The (11-20) facet of BaPdAgZn (space group R3m) (11.2 Å thick) was studied in optB86b-vdW (remark: doubtful: it includes the strain energy of another functional's geometry), where its surface energy γ equals 0.85 J/m^2.
Within evGW@r2SCAN, Ca_Sr (9-fold site) in strontium digermanide (SrGe2) (space group Pnma) (on 1 of 8 sublattice sites) is found to have a theoretical maximum gap around the Fermi energy of 0.921 eV and a theoretical energy separation between the highest filled and lowest empty states of 0.921 eV.
Within AM05, the (100) facet of Cr3Al4 (space group I4/mmm) (7.5 Å thick) (remark: doubtful: it includes the strain energy of another functional's geometry) is found to have a surface energy γ of 2.51 J/m^2.
Sb_Se (site 5 of 5) in ordered Hf0.75Ti0.25Se1.25Te0.75 (space group P3m1) (x_Sb = 20%) was studied in TASK, where its density of electronic states g(E) within roughly 0.4 eV on either side of the Fermi level equals 0.234 states/eV per atom.
Within HSE06, Cl_Te (site 3 of 3) in La6GeTe5 (space group C2/m) (on 1 of 15 sublattice sites) is found to have a ΔE_sub of 0.42 eV.
Within PBEsol+SOC, the (001) facet of plutonium dodecaboride (PuB12) (space group Fm-3m) (3.7 Å thick) is found to have a theoretical E_gap of 0.00 eV.
Within MACE-MPA-0 (machine-learned potential), SrSn2Te3 (space group Immm) is found to have a lowest ω_opt(Γ) (< 0 if imaginary) of -44.61 cm⁻¹.
Within GGA-PBEsol, P substituting for N (site 4 of 5) in Sc3GaAlN5 (space group R3m) (1 in 20) is found to have a ΔE_sub of 3.61 eV.
CoNi3Cu2 (space group P3m1) was studied in BEEF-vdW, where its density of electronic states g(E) within roughly 0.2 eV on either side of the Fermi level equals 0.969 states/eV per atom, its spin polarisation in the vicinity of the Fermi level equals -63.85 % and its largest local spin magnetic moment μ_spin equals 1.718 Bohr magnetons.
V_Sb^0 (next to 5 Ag, 2 In and 2 Sn) in Ag10In3SnSb2 (space group Pm) (32-atom host supercell) was studied in vdW-DF-cx, where its density of electronic states g(E) within roughly 0.4 eV on either side of the Fermi level equals 0.340 states/eV per atom.
Within r2SCAN+rVV10, the (110) facet of YScZnIn (space group F-43m) (7.5 Å thick) is found to have a WF of 3.91 eV.
F_i^0 in perovskite ScVO3 (40-atom host supercell) was studied in GAM, where its total spin moment per cell equals 15 Bohr magnetons and its largest local spin magnetic moment μ_spin equals 1.905 Bohr magnetons.
Within GGA-PBEsol, Fe_i^0 in ordered LaFeGe0.5Si0.5 (space group P4mm) (24-atom host supercell) is found to have a density of electronic states g(E) within roughly 0.4 eV on either side of the Fermi level of 0.918 states/eV per atom.
Within r2SCAN+SOC, Sn_Nb (3-fold site) in Nb2CuCS2 (space group P3m1) (on 1 of 8 sublattice sites) is found to have a density of electronic states g(E) within roughly 0.4 eV on either side of the Fermi level of 0.238 states/eV per atom.
Within HSE06, a neutral Sc-on-Ga antisite in Sc2CuGa2 (space group P4/mbm) (30-atom cell) is found to have a density of electronic states g(E) within roughly 0.4 eV on either side of the Fermi level of 0.450 states/eV per atom.
Ga_Sn in ordered HfSn0.5Ge0.5O4 (space group Cmm2) (on 1 of 4 sublattice sites) was studied in GAM, where its theoretical maximum gap around the Fermi energy equals 2.466 eV and its theoretical energy separation between the highest filled and lowest empty states equals 0.000 eV.